Simulation summary

Crystal; Space group; Case; Method; Remark; Result
Ruddlesden-Popper Sr2TiO4; I4/mmm; +3.6% shear strain between [110] and [001]; HSE06; -; calculated smallest direct gap 3.627 eV
Zn₅S₄Se; No. 160; -; MACE-MPA-0 (machine-learned potential); -; energy of formation -0.79 eV/atom
CrRbF₆; No. 148; -; r²SCAN+SOC; -; "largest spin moment on one atom 1.017 μB; largest orbital moment on one atom, in size 0.004 μB"
GaAg₂BiS₄; No. 82; -; r²SCAN; without LO-TO splitting; top optical phonon 330 cm-1
CuHg2ScSe4; I-4; -; ωB97X; -; calculated smallest direct gap 5.788 eV
C₆N₆O₃; No. 176; -; rVV10; doubtful; hole mass (harmonic mean over directions) 7.865 m_e
Cd₂Au₂YMg; No. 164; +1.5% biaxial strain in the (0001) plane, other dimensions held; MS-PBEl; -; "density of states within about 0.2 eV of the Fermi level 0.454 states/eV per atom; energy relative to the unstrained cell 6.623 meV/atom; mean in-plane stress, positive in tension 3.303 GPa"
La₃P₂O; No. 71; -; r²SCAN; -; volume 24.1 Å³/atom
Ga₆InP₇; No. 44; -; PBEsol; without LO-TO splitting; top optical phonon 381 cm-1
EuGe2-type BaSi₂; -; +0.75% biaxial strain in the (0001) plane; PBEsol; -; "resistivity from phonons at 300 K (in the basal plane) 23.73 μΩ cm; resistivity from phonons at 300 K (along c) 44.90 μΩ cm; electron-phonon coupling constant λ 0.448; electrons' mean free path at 300 K 7.283 nm"
YHfPt4Al2; P-6m2; -; r²SCAN; -; "density 12.84 g/cm³; mean distance to the nearest neighbour 2.655 Å; lattice constant a 4.279 Å; lattice constant c 8.985 Å; mean distance from the Hf site to its 14 nearest neighbours 3.046 Å"
GaAl3P2Sb2; P-4m2; +1% uniaxial strain along [001]; r²SCAN; doubtful; "mean electronic relative permittivity 9.717; long-wavelength refractive index (mean over directions) 3.117"